First-principles data

Task: estimate the HSE06 result for Cu₄ScMg (space group F-43m) (+1% uniaxial strain along [111]).
Answer: computed energy band gap 0.00 eV

Q: What does HISS give for Al₅Ga₂P₄As₃ (space group R3m)?
A: The computed energy band gap is 2.11 eV.